{"compound": "tetragonal CaCuPtSi2", "space_group": "I-4m2", "system": "(001) biaxial strain, ε = +2.4%", "method": "r²SCAN+SOC", "volume [Å³ per atom]": 17}
{"compound": "rhombohedral GeAs2Te4", "space_group": "R-3m", "method": "rVV10", "volume [Å³ per atom]": 29}
{"compound": "hexagonal Ca3SeC3", "space_group": "P-6m2", "system": "uniaxially strained by -0.75% along [0001]", "method": "B3LYP", "computed smallest direct gap [eV]": 3.258, "energy relative to the unstrained cell [meV/atom]": 0.450, "uniaxial stress, positive in tension [GPa]": -0.984}
{"compound": "cubic BaMoO3", "system": "-3% uniaxial deformation along [111], cell otherwise fixed", "method": "r2SCAN", "mean distance to the nearest neighbour [Å]": 2.159, "shortest distance from Mo to its first shell of neighbours [Å]": 1.999, "longest distance from Mo to its first shell of neighbours [Å]": 1.999}
{"compound": "trigonal ordered Ga0.625Al0.375As", "space_group": "P3m1", "method": "PBEsol+D3(BJ)", "remark": "doubtful: it includes the strain energy of another functional's geometry", "formation energy [eV per atom]": -0.3}
{"compound": "rhombohedral AgSCO3F3", "space_group": "R-3", "method": "HSE06+D3(BJ)", "computed band gap [eV]": 4.7}
{"compound": "orthorhombic ordered Si0.5Ge0.5", "space_group": "Fmmm", "system": "under 3 GPa pressure", "method": "BEEF-vdW", "volume [Å³ per atom]": 22}
{"compound": "cubic ScCdPd4", "space_group": "F-43m", "method": "PBEsol", "formation energy [eV per atom]": -0.5}
{"compound": "orthorhombic Mn2Co3Al", "space_group": "Cmmm", "system": "(100) biaxial strain, ε = +2.25%", "method": "WC", "magnetic moment [μB per atom]": 1.3}
{"compound": "tetragonal Al2S3", "space_group": "I4_1md", "method": "LDA", "volume [Å³ per atom]": 23}
{"compound": "trigonal Al3PAsSb", "space_group": "P3m1", "method": "PET-MAD-S 1.6 (machine-learned potential)", "volume [Å³ per atom]": 24}
{"compound": "Al3PAs2", "space_group": "P63mc", "system": "-1% uniaxial strain along [1-100]", "method": "PBEsol", "lowest optical phonon at the zone centre (negative if imaginary) [cm⁻¹]": 44.25, "mean lattice thermal conductivity at 300 K [W/(m K)]": 37.76, "lattice thermal conductivity across the c axis at 300 K [W/(m K)]": 42.38, "lattice thermal conductivity along the c axis at 300 K [W/(m K)]": 28.53, "mean lattice thermal conductivity at 300 K with a single isotope of each element [W/(m K)]": 37.76}